Calculated properties

Compound & Space group & Case & Functional & Remark & Result \\
\hline
a single Ta adatom on Al(111) under 1.5% of biaxial compression & - & - & transition-state theory on RPBE & not checked against measurements; the prefactor is assumed, and may be tenfold off; only a scale, as the barrier is under 3 kT & adatom hop rate per path along the easy diffusion direction at 250 °C 1.2e+12 s⁻¹; adatom hop rate per path along the easy diffusion direction at 400 °C 2.6e+12 s⁻¹ \\
Mo3Al & Pm-3n, No. 223 & isolated [100] wire in vacuum, 0.56 nm in diameter,, 8 atoms/cell, cell formula Al2Mo6 & RPBE on rescaled r2SCAN geometries & this method missed its lab check on elements' work functions & WF 3.87 eV \\
aluminium nitride & - & Sc_Al-N_i pair, charge +1, spin 1, about Cs symmetry, nucleus: Al with 4 N at 1.84 to 1.91 Å, 2.6 Å from the atom with the most spin, mean of 2 alike & PBEsol on HSE06 geometries & the isotropic part lacks core polarization & ²⁷Al isotropic hyperfine coupling constant 29.1 MHz; ²⁷Al anisotropic hyperfine constant b (A∥ = a + 2b) 4.59 MHz \\
near-interface V_N plus O for SiO2 on Si3N4 & - & 0.7 Å into the a-Si3N4 from interface 1 & HISS & one site in one model; the defect moves or rebonds away from this site; not checked against measurements & binding energy of O relative to a free O atom (positive if bound), charge state +1 before and after binding 7.99 eV; binding energy of O relative to a free O atom (positive if bound), Fermi level at the VBM of amorphous Si3N4 7.99 eV; energy gain on capture of a free O atom (positive if bound), Fermi level at the centre of the a-Si3N4 gap 7.99 eV \\
GaN(10-10), with one F on each top Ga and one H on each top N & - & etch step *GaF + *N + HF(g) + HF(g) → *GaF-F + *N-H + HF(g) (HF splitting its H-F bond over GaF and N, with a second HF as the proton's relay), 0.99 nm² cell & r2SCAN+rVV10 & the molecule first splits at other atoms; the saddle covers only a later part of the step & change in zero-point energy from the adsorbed reactant to the transition state 0.01 eV; zero-point vibrational energy (ZPVE) contribution to the transition state energy relative to isolated reactants 0.17 eV \\
Ru(0001), with a quarter layer of O in hcp hollows (2×2) & - & band of the symmetric Ru-C stretch of CH2 bonded to C and two Ru (mixed with the skeletal bend at CH2 bonded to C and two Ru; one mode per cell) at the reacting site after the step ZnEt2 → ZnEt* + Et*, cell area 1.0 nm² & GGA-PBEsol & the product may have lower forms & d_avg of the bonds involved in the stretching mode 2.171 Å \\
adsorbate-free Cu(111) & - & N atom (bonded to 2 H and N, and to Cu of the surface) of intact adsorbed tBuNHNH2, adsorbed at an areal density of 1.14/nm² & r2SCAN ΔSCF on r2SCAN+rVV10 geometries & not checked against measurements & core-level N 1s binding-energy shift (relative to N bonded to 2 H and N in gaseous tBuNHNH2, after adding the adsorbate-free surface's work function) 0.25 eV; initial-state part of the N 1s shift (relative to N bonded to 2 H and N in gaseous tBuNHNH2, after adding the adsorbate-free surface's work function) 3.18 eV; final-state (screening) part of the N 1s shift (relative to N bonded to 2 H and N in gaseous tBuNHNH2, after adding the adsorbate-free surface's work function) -2.93 eV \\
gaseous GeCl3(OEt) & - & name: trichloro(ethoxy)germane & CCSD(T)//ωB97X-D3(BJ) & not checked against measurements & first vertical ionization energy 11.11 eV; vertical electron affinity 0.08 eV; adiabatic electron affinity 1.45 eV; anion vertical electron detachment energy (VEDE) 3.23 eV \\
bare Ni(111) substrate & - & ordered monolayer of the carboxylic acid C13H10O2 (R-COOH → RCOO* + ½ H2, R = biphenyl-4-yl), molecular coverage 4.81 nm⁻², 2 per periodic cell & r2SCAN+rVV10 on rev-vdW-DF2 geometries & not checked against measurements; uncertain by about 0.2 μB & Δμ_spin of the ferromagnetic slab (coated − uncoated) -0.1 μB per molecule \\
interstitial O near the interface of Al2O3 on GaN(0001) & - & 0.0 Å into the GaN from interface 2, the N face, (000-1), of GaN against Al2O3, bonded to 3 Ga at charge +2, bonded to 3 Al at charge -2 & HISS & one site in one model; a metastable level in HSE06; not converged with the cell's size; its depth differs with its charge; the same calculation in HSE06 missed its lab check & -1/-2 CTL relative to the GaN VBM 1.39 eV \\
Ta2AlC & P63/mmc & V migration by the interstitial mechanism & r²SCAN & not checked against measurements & migration barrier within the (001) plane 1.00 eV; upper bound on the 3D migration barrier 5.84 eV; transition-state solution energy of V, highest saddle, vs. elemental bulk V 3.42 eV \\
thermal atomic layer deposition of Ir by sequential exposure of Ir(100) to (η⁵-C₅H₄Et)Ir(η⁴-1,3-C₆H₈) and O3 & - & doses: 10 Pa for 2 s then 100 Pa for 10 s, with 5 s purges, chd: 1,3-cyclohexadiene & a mean-field microkinetic model on optB88-vdW//rev-vdW-DF2 (worse than guessing on published processes) & this model missed its lab check; the model has no sink for the precursor's carbon, so any that stays limits growth; no growth of Ir, with solid IrO2 favoured; that may be false, as this functional puts deposition too far uphill & net growth per cycle of iridium at a deposition temperature of 100 °C 0.059 atoms/nm² \\
carborundum & F-43m, No. 216 & fluorine interstitial at the C-core Lomer edge dislocation, Burgers vector 1/2⟨110⟩, line along ⟨110⟩, glide plane (001), core structure: 5/7 ring, one defect per 12.3 Å of line & r²SCAN & the crystal between the cell's cores is strongly sheared & shortest interatomic distance from F in the bulk crystal (charge state +1) 1.52 Å; Löwdin charge of F in the bulk, charge state +1 -0.26 e \\
adsorbate-free Mo(110) & - & C atom (bonded to H and 2 C, and to 3 Mo of the surface) of intact adsorbed MgCp2, adsorbed at an areal density of 0.89/nm² & PBEsol ΔSCF on r2SCAN+rVV10 geometries & not checked against measurements; partly dissociated, with a bond stretched by over 18% & core-level C 1s binding-energy shift (relative to C bonded to H, 2 C and Mg in gaseous MgCp2, after adding the adsorbate-free surface's work function) -0.26 eV \\
otherwise clean GaAs(001) with the α variant of the centred 4×4 reconstruction & - & reaction C2H5* + H* → C2H6(g) (recombinative desorption) at the two atoms of one dimer (Ga-C2H5 and As-H), for the centre dimer of a block in a cell of 1.28 nm² & r2SCAN+rVV10 & the surface rearranged as it relaxed & ZPE correction to the barrier -0.06 eV; change in zero-point energy on reaction to the separated products 0.06 eV \\
bare (1-102) surface of α-Al2O3 & - & etch step *AlBr + HBr(g) → *AlBr-Br + H (on 1 O), where Br is shared with Al (HBr splitting its H-Br bond; once the site has reacted with 1 HBr), 1.22 nm² surface cell & r2SCAN+rVV10 & - & new Al-Br bond length in the product 2.37 Å \\
reaction [WO3(OH)]⁻(aq) + C6H6O3(aq) ⇌ [WO2(C6H5O3)(OH)2]⁻(aq) & - & ligand, in any protonation state: maltolate & ωB97M-V/SMD//B3LYP-D4 with 12 explicit outer waters plus a DLPNO-CCSD(T) correction found without them & not checked against measurements, and ωB97M-V/SMD's mean absolute error on binding constants is 2.5 log units & log_10 K (25 °C) 6.6 \\
bare C54-TiSi2(001) & - & C atom (bonded to 2 H, O and C; one of 4 alike) of intact adsorbed Si(OEt)4, coverage 0.64 per nm² & r2SCAN ΔSCF on r2SCAN+rVV10 geometries & not checked against measurements; the thin slab distorts; the surface is metastable, as it has a lower form & core-level C 1s binding-energy shift (relative to C bonded to 2 H, O and C in gaseous Si(OEt)4, after adding the adsorbate-free surface's work function) -1.60 eV; initial-state part of the C 1s shift (relative to C bonded to 2 H, O and C in gaseous Si(OEt)4, after adding the adsorbate-free surface's work function) 0.38 eV; final-state (screening) part of the C 1s shift (relative to C bonded to 2 H, O and C in gaseous Si(OEt)4, after adding the adsorbate-free surface's work function) -1.98 eV \\
hafnium zirconate & Pc, No. 7 & W_Hf-H_i pair, polar orthorhombic phase, Hf and Zr in alternate (001) planes, charge -2, spin 1/2, about C1 symmetry, nucleus: Zr with 7 O at 2.03 to 2.35 Å, 3.76 Å from the atom with the most spin & PBEsol on HSE06 geometries & hardly checked against measurements for such a metal; the isotropic part is numerically unsure by about 3 MHz; the isotropic part lacks core polarization & isotropic hyperfine parameter a for zirconium-91 -8.70 MHz \\
a single Co adatom on Rh(111) under 1.5% of biaxial compression & - & - & GGA-PBEsol & the same calculation in r2SCAN+rVV10 missed its lab check on metal adatoms & E_ads (vs. isolated atom, negative = bound) -4.318 eV \\
zirconium(IV) silicate & I4_1/amd, No. 141 & P_Si-H_i pair, charge -1, spin 1/2, about C1 symmetry, nucleus: Zr with 8 O at 2.20 to 2.36 Å, with the most spin & DD-PBE0 on HSE06 geometries & this charge is never the stable one & Voronoi spin population of the atom 0.734 electrons \\
β-gallium sesquioxide & C2/m, No. 12 & Vac_Ga-H_i pair, Ga site in a shell of 4 O, mean radius 1.84 Å, charge states 0 and -1 with net moments of 2 μB and 1 μB respectively, the 0 state being metastable & HSE & one charge is never the lowest (negative U); the spin is unsure; the carrier changes its orbital on the way; from an extrapolated curve; such barriers missed their lab check, and real ones can be far lower & ΔE_b for electron capture, q = 0 (classical, from potential energy curves along the configuration coordinate) 0.40 eV \\
titanium monosilicide & Pnma, No. 62 & In_Ti center, chemical potentials bounded by the elemental phases or spontaneous vacancy formation, competing compounds not considered & RPBE on r2SCAN geometries & not checked against measurements & solution energy of In under Ti-rich conditions, relative to bulk In 4.11 eV; solution energy of In under Si-rich conditions, relative to bulk In 2.63 eV \\
Si0.5Ge0.5(100)-(2×1) with the dangling bond of every dimer atom saturated by one Cl & - & C atom (in C4H10AlO; bonded to 3 H and C; one of 2 alike) of reacted AlMe2(OiPr) (split into C4H10AlClO (with Cl from the slab, with no bond to the surface) and CH3 (on Ge)), adsorbed at an areal density of 0.82/nm² & HSE06 ΔSCF on r2SCAN+rVV10 geometries & not checked against measurements; one random arrangement of the alloy; other products may be lower & C 1s binding energy shift relative to C bonded to 3 H and C in gas-phase AlMe2(OiPr) -0.78 eV \\